| compound | space group | theory | magnetic moment [μ_B/atom] |
|---|---|---|---|
| SrRhPdAs2 | I-4m2, No. 119 | r2SCAN | 0.0 |
| MgI2 | Pnnm, No. 58 | r²SCAN+rVV10 | 0.0 |
| NaZnIn2S4 | R-3m | r²SCAN+rVV10 | 0.0 |
| Lu3RuRhIn4 | P-6, No. 174 | r2SCAN | 0.0 |
| K2Au7As4 | C2 | r2SCAN | 0.0 |
| Li2ZrI6 | R-3, No. 148 | HSE06+D3 | 0.0 |
| SiNH | P2_13, No. 198 | PBE | 0.0 |
| Co2Al5 | P6_3/mmc, No. 194 | r2SCAN | 0.0 |